| formula | symmetry | theory | energy above competing phases [meV/atom] |
|---|---|---|---|
| NaLaTiO4 | P4/nmm | r2SCAN+rVV10 | 2 |
| NiPdO4 | #10 | r2SCAN+rVV10 | 51 |